| crystal | symmetry | case | theory | refractive index at 2000 nm | birefringence at 2000 nm |
|---|---|---|---|---|---|
| defect chalcopyrite Ga$_{2}$Se$_{4}$Zn | #82 | gap: HSE06, wavelength: 2000, thickness: 500 | r2SCAN+rVV10 with independent particles and HSE06's gap, at 2000 nm | 2.61 | 0.003 |